DFT results

PBEsol on HSE06 geometries predicts that a pair made of substitutional zirconium on the aluminum site and a vacant nitrogen site in aluminium nitride (AlN) (charge 0, spin 1, about Cs symmetry, nucleus: N with 4 Al at 1.90 to 1.94 Å and 1 Zr at 2.86 Å, 2.86 Å from the atom with the most spin) has an isotropic hyperfine parameter A_iso of ¹⁴N of 7.34 MHz, a dipolar hyperfine coupling T of ¹⁴N (A∥ = A_iso + 2T) of 0.81 MHz, a ¹⁴N quadrupole coupling constant e²qQ/h of 0.69 MHz and a spin density integrated over the atom's Voronoi cell of 0.054 electrons.